Formula; Case; Theory; Remark; Thermodynamic threshold energy at 0 K [eV]
gas-phase ion-pair formation e⁻ + MgCl(OEt) → MgCl⁻ + OEt⁺ (rearranged) + e⁻; -; ωB97M-V//ωB97X-D3(BJ); not checked against measurements; 8.67
gas-phase dissociative ionization e⁻ + ZrPhCl3 → ZrCl3⁺ + Ph + 2 e⁻; -; ωB97M-V//ωB97X-D3(BJ); not checked against measurements; 11.30
e + AsH → As+ + H- + e (ion-pair production, gas phase); -; r2SCAN-D4//ωB97X-D3(BJ); "not checked against measurements; an atom's spin-orbit lowering may be too small"; 12.12
the gas-phase dissociative ionization e⁻ + CH2(SiMe3)2 → CH2SiMe3 + SiMe3⁺ + 2 e⁻; parent molecule: bis(trimethylsilyl)methane; B2GP-PLYP-D3(BJ)//ωB97X-D3(BJ); not checked against measurements; 10.05
gas-phase dissociative ionization e⁻ + Ru(allyl)2(CO)2 → Ru(allyl)(CO)2⁺ + allyl + 2 e⁻; -; r2SCAN-D4//ωB97X-D3(BJ); not checked against measurements; 9.55
the gas-phase ion-pair formation e⁻ + IrClBr → IrCl⁺ + Br⁻ + e⁻; -; r2SCAN-D4//ωB97X-D3(BJ); not checked against measurements; 9.41
gas-phase dissociative ionization e⁻ + InMe2(NEt2) → InMe(NEt2)⁺ + CH3 + 2 e⁻; -; r2SCAN-D4//ωB97X-D3(BJ); not checked against measurements; 8.12
gas-phase dissociative electron attachment e⁻ + Htfac → CH3C(O)CHCCF3⁻ + OH; parent molecule: trifluoroacetylacetone (enol); r2SCAN-D4//ωB97X-D3(BJ); not checked against measurements; 2.58
gas-phase ion-pair formation e⁻ + BCl2(NHtBu) → BCl(NHtBu)⁺ + Cl⁻ + e⁻; -; PBE0-D3(BJ)//ωB97X-D3(BJ); not checked against measurements; 7.82
gas-phase ion-pair formation e⁻ + Ru(allyl)(cod) → Ru(cod)⁺ + allyl⁻ + e⁻; cod: 1,5-cyclooctadiene; B2GP-PLYP-D3(BJ)//ωB97X-D3(BJ); not checked against measurements; 8.64
gas-phase ion-pair formation e⁻ + Ta(NtBu)Br3 → Ta(NtBu)Br2⁺ + Br⁻ + e⁻; -; B2GP-PLYP-D3(BJ)//ωB97X-D3(BJ); not checked against measurements; 8.57
OH⁻ + Hf(OH)3 fragmentation channel in DEA to gaseous Hf(OH)4; -; ωB97M-V//ωB97X-D3(BJ); not checked against measurements; 3.96